[r2SCAN] BaSiP2 (space group C2/c, #15): E_f = -0.88 eV/atom
[HSE06+D3] strontium bismuth selenide Sr3Bi2Se6 (space group R-3m, #166): E_f = -1.46 eV/atom
[r2SCAN] mercury cadmium selenide Hg2CdSe3 (space group Imm2, #44): E_f = -0.42 eV/atom
[PBEsol] Rb3PdNb4(PO4)8 (space group P1): E_f = -2.35 eV/atom